DFT results

When the first intermediate in the aqueous oxidation of the Ge-Si bond of Ge(SiH3)2(OH)-SiH3 (a cluster model of SiGe) by H2O2 with HF (3 further explicit waters, etchant at 1 mol/L, its parts already together, multistep oxidation; at this point: with the bond whole) is calculated with B3LYP-D4/C-PCM, the Ge–Si_LG distance (LG: leaving group) is 2.400 Å. When the second transition state of OH⁻-induced Ge-Si bond cleavage, with N(CH3)4⁺ present, in the SiGe cluster model Ge(OH)3-SiH3 in aqueous solution (3 further explicit waters, etchant at 1 mol/L, its parts already together, associative path; at this point: Ge-Si breaks) is calculated with B3LYP-D4/C-PCM, the Ge–Si_LG distance (LG: leaving group) is 3.610 Å and the abs(ν_imag) is 49 cm-1.